the reaction N2H4* → NH2NH* + H* on Rh(111) precovered with 1.9 (Cp) per nm², 1.57 nm² cell
functional: harmonic transition-state theory on RPBE//rev-vdW-DF2
remark: any barrier to entering the layer is left out
log10(reaction probability per collision from the gas) at 300 °C, site blocking by the layer ignored: -8.9

bond-breaking step MoF6* → MoF5* + F* on oxygen-precovered molybdenum (321), 10.8 O nm⁻², A = 1.11 nm²
functional: harmonic transition-state theory on rev-vdW-DF2
remark: this method missed its lab check on clean surfaces' barriers; the layer rearranges into a higher form than its reference, and a lower one may exist; may be too fast, as any rise to the separated fragments isn't counted; further bonds break past the saddle
log10(reaction probability per collision from the gas) at 300 °C, site blocking by the layer ignored: 0.0

HCOOH* dissociating to COOH* + H* on Ru(10-15) at 2.4 Me-amd/nm², 1.69 nm² cell, Me-amd: N,N'-dimethylacetamidinate
functional: harmonic transition-state theory on r2SCAN+rVV10//rev-vdW-DF2
remark: the same calculation in rev-vdW-DF2 missed its lab check on clean surfaces' barriers; any barrier to entering the layer is left out; no saddle, as the path falls straight to the products
log10(reaction probability per collision from the gas) at 300 °C, site blocking by the layer ignored: 0.0